DFT-HSE06 predicts that In3GaP3As [No. 8] has a shortest distance from In to its first shell of neighbours of 2.531 Å and a longest distance from In to its first shell of neighbours of 2.619 Å.

DFT-r2SCAN gives wolframite-type InVO4 [No. 13] a shortest distance from In to its first shell of neighbours of 2.080 Å and a longest distance from In to its first shell of neighbours of 2.298 Å.